Compound & Case & Functional & Remark & Highest thermodynamically stable charge state [e] \\
\hline
monoclinic HfO2 & complex formed by substitutional Ba on the Hf site and substitutional Zr on the Hf site (Ba(Hf)–Zr(Hf)) & HSE06 & the host may rearrange around Ba_Hf–Zr_Hf(+1); a lower state of Ba_Hf–Zr_Hf(+1) may be missing; shallow levels aren't counted & 1 \\